Computed values

compound  space group  case  functional  result
RuPdAs  F-43m, No. 216  -  PBEsol  min. optical phonon freq. at Γ (imag. as negative) 212.6 1/cm
CaP4  P21/c  -  PBEsol  volume per atom 22.6 Å³ per atom
MgBeSnPbP4  Aem2  -  SG4  energy relative to the I-4 ordering 18.25 meV atom⁻¹
CaRuCuSi₂  I-4m2, No. 119  -1% biaxial strain in the (001) plane  r2SCAN  volume per atom 16.2 Å³ per atom